Computed values

- alpha-aluminum oxide, Rh_Al, charge +2, spin 1, about C1 symmetry, nucleus: Al with 6 O at 1.81 to 2.03 Å, 2.88 Å from the atom with the most spin: DFT-HSE06 (remark: the isotropic part lacks core polarization) aluminum-27 A-tensor principal value closest to zero 3.32 MHz, principal ²⁷Al hyperfine coupling of second-largest magnitude 3.41 MHz, largest-magnitude principal value of the ²⁷Al hyperfine tensor 6.69 MHz
- AlN (aluminum nitride), Co_Al, charge -1, spin 3/2, about C3v symmetry, nucleus: Al with 4 N at 1.89 Å, 4.99 Å from the atom with the most spin: DFT-HSE06 (remark: the isotropic part lacks core polarization) aluminum-27 A-tensor principal value closest to zero 0.78 MHz, principal ²⁷Al hyperfine coupling of second-largest magnitude 0.78 MHz, largest-magnitude principal value of the ²⁷Al hyperfine tensor 1.54 MHz